First-principles data

At the DFT (PBE) level, Rb2AgSbCl6 [Fm-3m, no. 225] shows a calculated E_g of 1.3 eV.

According to DFT-LDA, PtPd2NiSi4 [Pm, no. 6] (-2% equibiaxial strain in (001)) has a calculated E_g of 0.0 eV.

According to DFT (PBEsol), a nanosheet of SnGeSb4Se8 has a calculated E_g of 0.3 eV.

At the HSEsol level, HfZrTi2O8 [Pmmm, no. 47] (+2% equibiaxial strain in (001)) shows a calculated E_g of 3.2 eV.

Experiment gives ZrSe2 (1T, P-3m1) a band gap of 1.1 eV. At the LDA (VWN) level, ZrSe2 [Fm-3m] shows a calculated E_g of 0.0 eV.

At the HSE06+D3(BJ) level, GaAl3S6 [R3, no. 146] (+0.8% equibiaxial strain in (0001)) shows a calculated E_g of 2.8 eV.

According to r2SCAN meta-GGA, ScAlO3 [I4/mcm, no. 140] (in the unit cell of YAlO3) has a calculated E_g of 2.8 eV.

At the PW91 level, SrMnPbBi [I4/mmm, no. 139] (remark: not the ground state) shows a calculated E_g of 0.0 eV.

At the r2SCAN+rVV10 level, PbSnSbBi [R3m, no. 160] (under 1 GPa pressure) shows a calculated E_g of 0.0 eV.

At the HSE06@PBE level, Cs2LiLuCl6 [R-3m, no. 166] (+2.4% uniaxial strain parallel to [11-20]) shows a calculated E_g of 6.8 eV.

As measured, AlN (F-43m) has a band gap of 5.34 eV (zinc blende, indirect). At the HSE06@PBE level, AlN [F-43m] shows a calculated E_g of 4.6 eV.

At the MS2 level, half-Heusler VFeSb (in the unit cell of NbFeSb) (remark: doubtful: the cells may be in different spin or electronic states, so their differences needn't come from the stated change) shows a calculated E_g of 0.3 eV.